{"compound": "SnTaS2", "space_group": "P63/mmc", "method": "DFT-r2SCAN", "net moment [μB per atom]": 0.0}
{"compound": "Y2PI2", "space_group": "P-3m1", "method": "vdW-DF3-opt2", "net moment [μB per atom]": 0.0}
{"compound": "cesium nonachlorodibismuthate", "space_group": "R3m", "method": "r²SCAN+rVV10", "net moment [μB per atom]": 0.0}
{"compound": "cadmium metaphosphate", "space_group": "I-4", "method": "DFT-r2SCAN", "net moment [μB per atom]": 0.0}
{"compound": "NiAs-type magnesium telluride", "space_group": "P63/mmc", "method": "r²SCAN+rVV10", "net moment [μB per atom]": 0.0}
{"compound": "Sr3YInO6", "space_group": "R-3c", "method": "DFT-r2SCAN", "net moment [μB per atom]": 0.0}
{"compound": "V2B3", "space_group": "Cmcm", "method": "DFT-r2SCAN", "net moment [μB per atom]": 0.0}
{"compound": "HfCu2As2", "space_group": "P-3m1", "method": "r²SCAN+rVV10", "net moment [μB per atom]": 0.0}
{"compound": "LiBa2MgSi2", "space_group": "P-4m2", "method": "DFT-PBE", "net moment [μB per atom]": 0.0}
{"compound": "ZnHTe", "space_group": "P3m1", "method": "DFT-r2SCAN", "net moment [μB per atom]": 0.0}
{"compound": "CsCl-type LaZn", "space_group": "Pm-3m", "method": "DFT-PBE", "net moment [μB per atom]": 0.0}
{"compound": "PbCu2SiS4", "space_group": "Cc", "method": "DFT-r2SCAN", "net moment [μB per atom]": 0.0}
{"compound": "ThRu2SiC", "space_group": "Cmcm", "method": "DFT-r2SCAN", "net moment [μB per atom]": 0.0}
{"compound": "CaBe2N2", "space_group": "I4/mcm", "method": "DFT-r2SCAN", "net moment [μB per atom]": 0.0}
{"compound": "Cs3TlV2O6F2", "space_group": "P-3m1", "method": "BEEF-vdW", "net moment [μB per atom]": 0.0}
{"compound": "Na3Pd8Pb5", "space_group": "Pm-3m", "method": "r²SCAN+rVV10", "net moment [μB per atom]": 0.0}